compound	symmetry	system	method	ionization energy (IE) calculated with a semilocal XC functional [eV]	EA (semi-local DFT) [eV]
WO3	P21/c	(102) surface, against: Si	r2SCAN+rVV10	9.18	6.84
copper tantalum telluride (Cu3TaTe4)	P-43m, no. 215	(110) surface plane	r2SCAN+rVV10	4.59	3.34
Pb3LaO4I	Cmcm	(010) surface	r2SCAN+rVV10	4.54	1.93
YBiCl6(100) surface	Amm2, no. 38	against: GaAs	r2SCAN+rVV10	7.14	3.71